DFT results

the reaction Al(C2H5)2(acac)* → Al(C2H5)(acac)* + C2H5* on Al-terminated NiAl(100) (acac: acetylacetonate) was studied in harmonic transition-state theory on r²SCAN+rVV10//rev-vdW-DF2 (remark: the same calculation in rev-vdW-DF2 missed its lab check on barriers), where its log10 of the forward rate constant in s⁻¹ at 200 °C equals 9.0, its log10 of the forward rate constant in s⁻¹ at 300 °C equals 9.5, its log10 of the forward rate constant in s⁻¹ at 400 °C equals 9.8, its log10 of the backward rate constant in site⁻¹ s⁻¹ at 300 °C and unit coverages equals 2.3 and its log10 of the reaction probability per gas-surface collision at 300 °C equals 0.0.

Within r²SCAN with semicore states, a Zn atom (bonded to 4 O at 1.91 to 2.02 Å) in amorphous In-Zn mixed oxide with a molar In-to-Zn ratio of 1:5 (defect-free, quenched sample 5) (remark: such values missed their lab check; a learned potential made the glass) is found to have a ⁶⁷Zn C_Q of -15.5 MHz.

Within DD-r²SCAN, interstitial H next to substitutional Fe on the Ga site (H(i)–Fe(Ga)) in β-gallium sesquioxide in C2/m (in its lowest form at each charge) (remark: not checked against measurements) is found to have an ε(+/0) − Ev of 3.90 eV, a pressure coefficient of the (+1/0) charge transition level with respect to the valence band edge of 12 meV/GPa and a pressure derivative of the (+1/0) level depth below the conduction-band minimum of 33 meV/GPa.

Within r²SCAN with a full core hole, an O atom (neighbours Zn at 1.89 Å (which has 3 O), Zn at 2.06 Å (4 O), Zn at 2.06 Å (4 O), In at 2.25 Å (5 O); 1.57 Å from the defect) at an O vacancy (charge +2; the missing O was bonded to 1 In and 3 Zn; nearest metals Zn at 2.1 Å, Zn at 2.1 Å, In at 2.5 Å, Zn at 2.8 Å and In at 3.3 Å) in amorphous In-Zn mixed oxide with a molar In-to-Zn ratio of 1:3 (1 eV broadening, energy scale calibrated to ZnO's measured peak) (remark: not checked against measurements; a learned potential made the glass) is found to have an O K-edge XAS peak cross-section (1st of 4 peaks) of 1.27 Mb, an O K-edge XAS peak cross-section (peak 2 of 4) of 0.78 Mb, an O K-edge absorption cross section at the 3rd of 4 peaks of 0.45 Mb and an absolute height of the 4th of 4 oxygen K-edge XAS peaks of 0.49 Mb.

Within rev-vdW-DF2, an ordered monolayer of the alkyne C20H38 (R-C≡CH → RCC* + ½ H2, R = octadecyl) on bare (100) surface of TiN (3.74 molecules per nm², 1 per cell) is found to have a no. of gauche bonds in tails of 0 per cell, a mean number of surface anchoring bonds of 1 per molecule and a C(molecule)–Ti(surface) bond length of 2.08 Å.

Within r²SCAN+rVV10 on rev-vdW-DF2 geometries, an ordered monolayer of the carboxylic acid C7H5F9O2 (R-COOH → RCOO* + H*, R = 1H,1H,2H,2H-perfluorohexyl, H* on a surface anion) on bare monoclinic ZrO2(-111) (3.38 molecules per nm², 3 per cell) (remark: this kind of calculation missed its lab check; such changes were mostly too negative) is found to have a work function shift ΔΦ on coating (vacuum-level step, excluding band bending) of 0.18 eV.

Si2H6 on bare wurtzite-structured ZnO(10-10) (coverage 0.75 per nm², intact) was studied in r²SCAN+rVV10 (remark: not checked against measurements; at best metastable, as a reacted form is lower in r2SCAN+rVV10), where its adsorption energy (negative if bound) equals -0.84 eV.

Within r²SCAN on HSE06 geometries, a Si-on-Hf antisite next to substitutional N on the O site (Si(Hf)–N(O)) in hafnium(IV) silicate in I4_1/amd (charge 0, spin 1/2, about Cs symmetry) is found to have a total spin population on the Hf atoms of -0.01 electrons, a total spin population on the N atoms of 0.88 electrons, a total spin population on the O atoms of 0.14 electrons and a total spin population on the Si atoms of -0.01 electrons.